Simulation summary

Crystal	Symmetry	Method	Remark	Formation enthalpy [eV atom⁻¹]
Ge$_2$PtS$_2$Te	P3m1	OFR2	-	-0.09
Ge$_2$S$_2$SnTe	P3m1	OFR2	-	-0.21
Al$_2$CuRu	Fm-3m	r2SCAN meta-GGA	-	-0.49
HfN$_3$TaTi	I4mm	WC	doubtful: it includes the strain energy of another functional's geometry	-1.60
Mg$_2$Pb$_2$S$_3$Se	Pmm2	HSE06 hybrid DFT	-	-0.88
Au$_3$CaTi$_2$	P4/mmm	DFT-LDA	doubtful: it includes the strain energy of another functional's geometry	-0.49
S$_2$SeTeZn$_4$	Pm	DFT-LDA	-	-0.71
Ag$_4$BaCaS$_4$	C2/m	SevenNet-l3i5 (machine-learned potential)	-	-0.85